{"formula": "rock-salt RbCl", "sg": "Fm-3m", "case": "(001) surface, 6.5 Å film", "xc": "DFT-HSE06", "calculated energy band gap [eV]": 5.9, "lab value": "bulk RbCl (NaCl type, Fm-3m): band gap 8.2 eV"}
{"formula": "SnSi3", "sg": "P3m1, no. 156", "xc": "DFT-PBE", "mean atomic volume [Å³/atom]": 24}
{"formula": "AlIn4As3Sb2", "sg": "Cm, no. 8", "xc": "PBEsol+D3(BJ)", "formation enthalpy [eV per atom]": -0.1}
{"formula": "In5P4As (11-20)", "sg": "R3m, no. 160", "case": "6.4 Å slab", "xc": "DFT-PBE", "mean distance to the closest neighbouring atom [Å]": 2.571, "film thickness (nucleus to nucleus) [Å]": 4.925, "shortest interatomic distance d_min [Å]": 2.540}
{"formula": "MgCdS2 (11-20)", "sg": "R3m, no. 160", "case": "8.1 Å slab", "xc": "DFT (LDA)", "ionization energy [eV]": 6.4}
{"formula": "NiAs-type chromium monoantimonide (11-20)", "case": "6.0 Å slab", "xc": "DFT-PBE", "surface energy σ [J/m2]": 1.1}
{"formula": "Sb4SSe3I4", "sg": "Pm, no. 6", "case": "Cl_Se center (site 2 of 3), site fraction 1/6", "xc": "r2SCAN+D3(BJ)", "remark": "doubtful: it includes the strain energy of another functional's geometry", "substitution energy E_sub [eV]": 0.4}
{"formula": "InGaPAs", "sg": "P1", "case": "neutral P vacancy (site 1 of 3), 24-atom cell, from the pure elements", "xc": "PET-OMat-S (machine-learned potential)", "defect formation enthalpy ΔHf [eV]": 2.1}
{"formula": "InAl4Sb5", "sg": "Cm", "xc": "DFT-PBEsol", "remark": "doubtful: the k-mesh, or the interpolation on it, may be too coarse", "unit-cell parameter a [Å]": 7.626, "lattice constant b [Å]": 4.425, "lattice parameter c [Å]": 18.15}
{"formula": "AgAl (11-20)", "sg": "R-3m, no. 166", "case": "8.8 Å slab", "xc": "DFT-PBE", "calculated energy band gap [eV]": 0.0}
{"formula": "LaAu", "case": "(110) film, about 10 Å thick", "xc": "PBEsol+SOC", "density of electronic states g(E) within roughly 0.2 eV on either side of the Fermi level [states/eV per atom]": 0.921}
{"formula": "4H-germanium (0001)", "case": "20.0 Å film with H-terminated surfaces", "xc": "PET-OMat-S (machine-learned potential)", "surface formation energy with respect to the bulk and H2 molecules [J/m2]": 0.222}
{"formula": "SnSb2Se2Te2", "sg": "R3m, no. 160", "xc": "DFT-HSE06", "calculated direct gap Eg,dir [eV]": 0.219}
{"formula": "hafnium titanate", "sg": "P2_12_12, no. 18", "case": "F_O center (next to 2 Hf and 1 Ti), x_F = 12.5%", "xc": "DFT-PBEsol", "cell spin magnetic moment [μ_B]": 1, "maximum site-projected spin moment [μ_B]": 0.420}
{"formula": "TiSiC2", "sg": "P3m1, no. 156", "case": "N_C center (site 3 of 6), x_N = 4.17%", "xc": "DFT-PBEsol", "remark": "doubtful", "cell spin magnetic moment [μ_B]": 0.087, "maximum site-projected spin moment [μ_B]": 0.010}
{"formula": "YScNb2O8", "sg": "P2, no. 3", "xc": "DFT-PBE", "remark": "doubtful", "electron effective mass [m0]": 2.22}